Calculated properties

## α-Al2O3 (R-3c), C on Al's site next to Ga on Al's site, charge +3, spin 1, about C1 symmetry, nucleus: Al with 6 O at 1.82 to 1.99 Å, 1.88 Å from the atom with the most spin
PBEsol on HSE06 geometries results
quadrupole coupling eQVzz/h of ²⁷Al: -2.30 MHz
net spin on the atom (in its Voronoi cell): -0.005 electrons